First-principles data

Within PBEsol, the Cl_Cu substitution at the CSL Σ5 (310)[001] symmetric tilt boundary in θ CuAl2 (0.91 nm² per solute atom) (remark: not checked against measurements; the solute relaxes over 1 Å off that site) is found to have an energy of the solute at its most stable segregation site minus that on a substitutional site in bulk CuAl2 of -0.82 eV.